Within HISS, Fe₂BiScO₆ in R3, rhombohedral (FM) is found to have a computed band gap of 3.25 eV.